Q: What does DFT-r2SCAN give for TiTcGa (No. 164)?
A: The incompressibility is 179 GPa.

Task: estimate the DFT-r2SCAN result for a (010)-oriented surface of Y$_{2}$GaGe$_{2}$ (No. 71).
Answer: work function 4.06 eV